DFT results

Q: What does r²SCAN give for a Zn atom (neighbours O at 1.92, 1.93 and 2.02 Å; H at 1.87 Å; nearest metal Ga at 2.93 Å; 1.87 Å from the defect) at an O vacancy holding one H (charge +1; as H on metal; the missing O was bonded to 2 In and 2 Zn; nearest metals Zn at 1.9 Å, In at 2.0 Å, In at 2.4 Å, Zn at 2.5 Å and Zn at 3.8 Å) in amorphous InGaZnO4 (remark: such values missed their lab check; a learned potential made the glass; the sign means little, as η is near 1)?
A: The quadrupole coupling C_Q of ⁶⁷Zn is -27.7 MHz and the field-gradient asymmetry η is 0.97.